Calculated properties

Within r2SCAN meta-GGA, the C-Sn pair ($\mathrm{C_{i}}$–$\mathrm{Sn_{C}}$) in cubic diamond (carbon) (charge +1, Cs symmetry, local vibrational mode: the 4th highest of 4 found about its light atoms, mostly of atoms other than the defect's C) (remark: the defect has a further local mode, which wasn't calculated) is found to have a harmonic vibrational frequency of 1399 1/cm and an ω$_{harm}$ (¹²C → ¹³C at the defect's C) of 1398 1/cm.
Within r2SCAN on HSE06 geometries, the Zn-N pair ($\mathrm{Zn_{Sn}}$–$\mathrm{N_{O}}$) in rutile stannic oxide (charge 0, spin 1/2, about C1 symmetry, nucleus: Sn with 6 O at 2.02 to 2.27 Å, 3.12 Å from the atom with the most spin) (remark: the isotropic part lacks core polarization) is found to have an isotropic component of the tin-119 hyperfine tensor of -258 MHz and an anisotropic ¹¹⁹Sn hyperfine coupling constant b (A∥ = a + 2b) of -16.1 MHz.